Simulation summary

We ran WC on LiKRbAs in P2$_{1}$/m and found that its electron effective mass is 0.15 m_e.
We ran rVV10 on an atomically thin sheet of molybdenum(IV) telluride in P$\bar{6}$m2 (thickness 1 layer) and found that its electron effective mass is 0.59 m_e.
We ran DFT (r2SCAN) on AlTlAg$_{2}$S$_{4}$ in I$\bar{4}$ and found that its electron effective mass is 0.17 m_e.
We ran DFT (r2SCAN) on LiNbO3-type zinc metagermanate and found that its electron effective mass is 0.25 m_e.
We ran DFT (PBEsol) on GaAlSe$_{3}$ in Cc (remark: doubtful) and found that its electron effective mass is 0.23 m_e.
When SrSnS3 in R-3 is calculated with DFT (r2SCAN), the electron effective mass is 0.35 m_e.
We ran DFT (r2SCAN) on Cd4Zn6SeS3Te6 in Cm and found that its electron effective mass is 0.12 m_e.
When SnAl$_{4}$SiTe$_{2}$ in I$\bar{4}$ is calculated with DFT (PBEsol) (remark: doubtful), the electron effective mass is 0.34 m_e.